DFT results

Within HSE06 hybrid DFT, a (10-10) slab of LaPdHg intermetallic in P-62m (thickness t = 13.4 Å) is found to have a computed bandgap of 0.0 eV.
Lead on the indium site (Pb_In) (site 2 of 2) in cadmium indium selenide CdIn2Se4 in Fmm2 (sublattice concentration 1/8) was studied in rVV10 (remark: doubtful: it includes the strain energy of another functional's geometry), where its energy of substitution equals 1.1 eV.
Within DFT (PBEsol), a (10-11) slab of iron germanide Fe3Ge2 in R-3m (thickness t = 4.2 Å) is found to have a computed bandgap of 0.0 eV.
Within EAM (force field), FeNi2 in P-62m (remark: without LO-TO splitting) is found to have a highest phonon wavenumber at q = 0 (without LO–TO splitting) of 461 cm-1.
Chromium on the rhodium site (Cr_Rh) in RhSn2 intermetallic in I4/mcm (sublattice concentration 1/8) was studied in HSE06 hybrid DFT, where its density of states N(E) averaged over approximately E_F ± 0.4 eV equals 0.316 states/eV per atom, its spin polarization near the Fermi level equals -8.82 % and its largest atomic spin magnetic moment equals 3.648 Bohr magnetons.
Within HSE06 hybrid DFT, the (11-20) surface of YInSe2 in R3m (8.1 Å film) is found to have an average nearest-neighbor distance ⟨d_NN⟩ of 2.784 angstrom, a slab thickness d between the centres of the outermost atoms of 6.696 angstrom and a minimum interatomic distance of 2.680 angstrom.
A (100) slab of magnesium molybdenum nitride Mg3MoN4 in C2/m (thickness t = 9.0 Å) was studied in SevenNet-l3i5+D3(BJ) (machine-learned potential), where its surface formation energy equals 0.8 J/m^2.
Manganese on the vanadium site (Mn_V) in tetragonal scheelite BiVO4 (sublattice concentration 1/4) was studied in r2SCAN meta-GGA, where its cell length a equals 5.107 angstrom, its unit-cell parameter c equals 11.64 angstrom, its average distance from the impurity site to the 4 nearest atoms equals 1.699 angstrom and its change in average atomic volume equals -0.355 %.